* BaLaAu₄ in I4̄m2, substitutional Zn on the Au site (Zn_Au) (site 1 of 2), 1 in 20: r2SCAN+SOC density of electronic states g(E) within roughly 0.4 eV on either side of the Fermi level 0.520 states/eV per atom
* Ti₅Al₂CN₂ in R3̄m, neutral Ti vacancy (V_Ti) (next to 3 N), 40-atom cell: TM density of electronic states g(E) within roughly 0.4 eV on either side of the Fermi level 0.435 states/eV per atom
* PtNi5GeSi5 in Pm, neutral Ni vacancy (site 3 of 5), 24-atom cell: HSE12s density of electronic states g(E) within roughly 0.4 eV on either side of the Fermi level 0.223 states/eV per atom
* La₁₂AgAl₃ in P4/mmm: DFT-r2SCAN density of electronic states g(E) within roughly 0.4 eV on either side of the Fermi level 1.184 states/eV per atom
* Au₂GaTe₃ in Cc: TASK density of electronic states g(E) within roughly 0.4 eV on either side of the Fermi level 0.361 states/eV per atom
* ZrNb₂MoS₈ in P3m1, substitutional Cr on the Nb site (Cr_Nb) (site 1 of 2), 1 in 6: r2SCAN+rVV10 (remark: doubtful: the cells may be in different spin or electronic states, so their differences needn't come from the stated change) density of electronic states g(E) within roughly 0.4 eV on either side of the Fermi level 0.284 states/eV per atom, net spin magnetisation per cell 4.556 μB, largest local spin magnetic moment μ_spin 2.517 μB
* Y₅Ga₂Ge₂ in Cm: DFT-HSE06 density of electronic states g(E) within roughly 0.4 eV on either side of the Fermi level 0.543 states/eV per atom, Y₅Ga₄–Y₅Ge₄ mixing energy (C2/m endmembers as reference) -22.18 meV atom⁻¹
* Pt₂CuAl in P4/mmm: LDA+SOC density of electronic states g(E) within roughly 0.4 eV on either side of the Fermi level 0.217 states/eV per atom